First-principles data

r2SCAN+SOC predicts that the (10-10) surface of Hf6GaBi2 (P-62m) (13.1 Å film) (remark: doubtful: it includes the strain energy of another functional's geometry) has a surface energy of 1.42 J/m2.
hybrid DFT (HSE06) predicts that the orthorhombic WVO4 (010) surface (Pmn2_1, no. 31) (9.4 Å film) (remark: doubtful: it includes the strain energy of another functional's geometry) has a surface energy of 0.86 J/m2.
r2SCAN+rVV10 predicts that the tetragonal V2MoO6 (100) surface (P4_2/mnm, no. 136) (4.7 Å film) (remark: doubtful: it includes the strain energy of another functional's geometry) has a surface energy of 1.43 J/m2.
DFT (r2SCAN) predicts that the L12 VIr3 (311) surface (4.6 Å film) has a surface energy of 3.22 J/m2.
r2SCAN+SOC predicts that the hexagonal ordered SrAuP0.5As0.5 (11-20) surface (P-6m2, no. 187) (6.6 Å film) (remark: doubtful: it includes the strain energy of another functional's geometry) has a surface energy of 0.89 J/m2.
rigid-ion Morse (force field) predicts that the K2NiF4-type calcium orthosilicate (001) surface (5.8 Å film) has a surface energy of 0.98 J/m2.
HSEsol predicts that the orthorhombic HfTa5Mo6 (001) surface (Immm, no. 71) (6.8 Å film) (remark: doubtful: it includes the strain energy of another functional's geometry) has a surface energy of 3.24 J/m2.
DFT (r2SCAN) predicts that the cubic MgRhCuSn (110) surface (F-43m, no. 216) (11.1 Å film) has a surface energy of 1.00 J/m2.
hybrid DFT (HSE06) gives the tetragonal FeCo4Ni4 (001) surface (I4/mmm, no. 139) (6.9 Å film) (remark: doubtful: it includes the strain energy of another functional's geometry) a surface energy of 1.61 J/m2.
r2SCAN+SOC predicts that the hexagonal CaLa2Ag6 (10-10) surface (P6/mmm, no. 191) (21.4 Å film) (remark: doubtful: it includes the strain energy of another functional's geometry) has a surface energy of 0.99 J/m2.
PET-MAD-S 1.6 (machine-learned potential) predicts that the (10-10) surface of HfZr2Ru3 (P-3m1) (3.9 Å film) has a surface energy of 2.55 J/m2.
HSE03+SOC gives the orthorhombic BaCa2Au2 (010) surface (Cmc2_1, no. 36) (14.6 Å film) (remark: doubtful: it includes the strain energy of another functional's geometry) a surface energy of 0.49 J/m2.